{"formula": "4H diamond (C)", "sg": "P63/mmc", "case": "(0001) surface, 12.4 Å film, hydrogen-capped", "lab value": "bulk C (diamond II, Fd-3m): band gap = 5.47 eV", "xc": "HSEsol", "calculated band gap [eV]": 3.21}